Simulation summary

Q: What does r2SCAN ΔSCF on r2SCAN+rVV10 geometries give for a C atom (in C10H28GeO2SbSi2; bonded to 2 H, O and C; one of 2 alike) of the adsorbed product of the step O-Ge(OEt)3* + Sb(SiMe3)3 → O-Ge(OEt)2(Sb(SiMe3)2)* + SiMe3(OEt) (earlier: Ge(OEt)4 binds at O-H and loses OEt as EtOH) on (101) face of alpha-cristobalite SiO₂ carrying 4.9 hydroxyls per square nanometre as single silanols (coverage 0.61 × 10¹⁴ cm⁻²) (remark: its lab check passed, but had no case like this; the product may have lower forms; less sure, as electrons probably drifted into a level that the hole pulls down)?
A: The C 1s core ionization energy (relative to the vacuum level of the surface with no adsorbate, calibrated using one experimental peak) is 292.00 eV.